First-principles data

Q: What does PET-OMAD-S (machine-learned potential) give for InB2P2Sb (P3m1)?
A: The atomic volume is 18 A^3/atom.

Q: What does HSE give for BaMnSb2 (P4/nmm) (on the lattice of SrMnSb2)?
A: The net magnetization is 0.0 μB/atom.

Q: What does GGA-PBEsol give for Ag2ZnGeS4 (I-42m)?
A: The formation energy per atom is -0.4 eV per atom.
As measured, Ag2ZnGeS4 (phase not stated) has a formation enthalpy of -449.2 kJ/mol (298 K).

Q: What does PET-OMAD-S (machine-learned potential) give for InAl2P2Sb (Cm)?
A: The bulk elastic modulus is 65 GPa.

Q: What does MACE-MPA-0 (machine-learned potential) give for CoPt3Ni2Ti3 (Imm2) (remark: without LO-TO splitting)?
A: The maximum zone-center phonon frequency (no LO-TO splitting) is 237 cm⁻¹.

Task: estimate the r²SCAN+D3(BJ) result for PbZn2O3 (Immm) (at 2.5 GPa).
Answer: effective mass of electrons 0.90 m₀

Task: estimate the WC result for NaHgSe (C2/m).
Answer: atomic volume 27 A^3/atom

Task: estimate the r²SCAN result for SrCaTe4 (P4/nbm).
Answer: median photon energy hν for optical transitions 3.734 eV

Task: estimate the mBEEF result for NaLiNb2Se4 (P-3m1).
Answer: atomic volume 19 A^3/atom

Q: What does HSE03 give for body-centered cubic Sn (at 3 GPa)?
A: The mean density of states in a window of roughly ±0.2 eV centred on EF is 0.507 states/eV per atom and the avg. Fermi velocity vF is 16.92 10⁵ m/s.

Q: What does TPSS give for Ru2PtAl3 (P4/mmm)?
A: The mean density of states in a window of roughly ±0.2 eV centred on EF is 0.468 states/eV per atom.

Q: What does GGA-PBEsol give for CdZn3S2Se2 (Cmm2)?
A: The bulk elastic modulus is 68 GPa.

Task: estimate the SevenNet-0 (machine-learned potential) result for WCo2Al3 (P4/mmm) (remark: doubtful: it relaxed to a cell whose proportions differ from the given one's by over 8%).
Answer: modulus of rigidity (Hill average) 56.47 GPa, aggregate Young's modulus Y (VRH) 155.3 GPa, stiffness matrix element C11 258.2 GPa, stiffness matrix element C12 181.4 GPa, stiffness matrix element C13 191.8 GPa and stiffness matrix element C33 225.7 GPa

Q: What does GGA-PBEsol give for WRh2 (I4/mmm)?
A: The atomic volume is 14 A^3/atom.

Task: estimate the PET-OMAD-S (machine-learned potential) result for Ga6P4SbAs (C222) (on the lattice of In6P4SbAs).
Answer: bulk elastic modulus 21 GPa

Q: What does r²SCAN+D3(BJ) give for TaSn3S4Te4 (Pm)?
A: The formation energy per atom is -0.3 eV per atom.